Computed values

α-cristobalite SiO2(101) surface with 4.9 single silanol groups per nm², band of the rock of CH3 bonded to Si (mixed with the antisymmetric Si-C stretch of CH3 bonded to Si; the 3rd highest in wavenumber of 3 such; 2 modes per cell) at the reacting site before the step O-SiMe3* + HfCl4 → O-HfCl3* + SiMe3Cl (earlier: SiMe3(NMe2) binds at O-H and loses NMe2 as HNMe2), in-plane cell area of 1.6 nm² by r²SCAN+rVV10 (remark: such values missed their lab check in r2SCAN+rVV10; less sure, as it couples to atoms that were held) -> harmonic vibrational frequency (intensity-weighted average) 666 cm-1, harmonic wavenumber ν̃ of the deuterated analogue (D instead of H) 502 cm-1